Simulation summary

Task: estimate the HSE06 result for the (100) surface of HfNb6Mo2 [C2/m] (9.8 Å film) (remark: doubtful: it includes the strain energy of another functional's geometry).
Answer: γ$_{surf}$ 2.95 J/m2

Task: estimate the r²SCAN result for the NaTlO$_2$ (001) surface [I4$_1$/amd] (9.4 Å film).
Answer: γ$_{surf}$ 1.03 J/m2

Q: What does GGA-PBEsol give for the ZrPS (100) surface [P4/nmm] (7.1 Å film)?
A: The γ$_{surf}$ is 1.19 J/m2.

Q: What does LDA give for the MnNi$_3$ (100) surface [I4/mmm] (7.0 Å film) (remark: not the ground state; doubtful: it includes the strain energy of another functional's geometry)?
A: The γ$_{surf}$ is 2.88 J/m2.